Simulation summary

diamond cubic Si [Fd-3m], interstitial Zr, charge +2, spin 1, about C3v symmetry, nucleus: Si with 4 Si at 2.35 to 2.36 Å, 4.54 Å from the atom with the most spin, mean of 6 alike / HSE06 (remark: the isotropic part lacks core polarization) / eigenvalue of A(²⁹Si) closest to zero -7.01 MHz / ²⁹Si principal hyperfine coupling constant (intermediate in magnitude) -7.05 MHz / ²⁹Si principal hyperfine coupling constant of largest magnitude -7.73 MHz
reaction ScCp2Cl* + H* → ScCp2* + HCl* on Al/Sc-terminated Al3Sc(111) / rev-vdW-DF2 (remark: this method puts whole depositions too far uphill) / reaction energy E_rxn, non-interacting separate adsorbates 1.81 eV
perovskite-phase SrTiO3 with Ba occupying 1 of the Sr sites in 4 formula units, (001) film at +3% biaxial strain, space group Pmm2, pseudocubic axes a ≤ b, single domain at 0 K and fixed strain / r2SCAN+rVV10 with its own Born charges and ε∞ (remark: this method missed its lab check; for one orientation of the dopants; the cell is polar, so this may be a frozen ferroelectric's response; its symmetry isn't settled; omits the quantum motion that keeps real SrTiO3 non-polar) / ε_s along a 40.7 / zero-frequency dielectric constant for E ∥ b 40.7 / zero-frequency relative permittivity for E ∥ c 62.7
the reaction CpH* → (Cp)* + H* on Co/Si-terminated CoSi2(110) / r2SCAN+rVV10//rev-vdW-DF2 (remark: not checked against measurements) / reaction energy E_rxn, non-interacting separate adsorbates 0.19 eV